DFT results

zirconium copper germanide ZrCuGe (#62), Sc<sub>Zr</sub>, 1 of 8 replaced; DFT-HSE06; density of electronic states g(E) within roughly 0.4 eV on either side of the Fermi level 0.331 states/eV per atom